Within G₀W₀@r2SCAN, with spin-orbit coupling where it matters, at 300 K, InSiTe3 (space group R-3) (start: r²SCAN, carriers: electrons) is found to have a G0W0 electron density-of-states effective mass of 1.37 m_0.